- 2H-phase WS2 (P63/mmc) with 6.25% substitution of Sb for S (dopant density 2.3×10²¹ cm⁻³), bulk layered structure, periodically repeated neutral impurities, r2SCAN+rVV10 lattice of the pure host, spin-orbit coupling not included: HSE06 on r²SCAN+rVV10 geometries (remark: not checked against measurements; unreliable, as the coarse k-mesh may polarize the carriers falsely; its carriers are neither clearly free nor bound) spin splitting of the valence band edge (minority minus majority) 0.034 eV, spin splitting of the conduction band edge (minority minus majority) 0.017 eV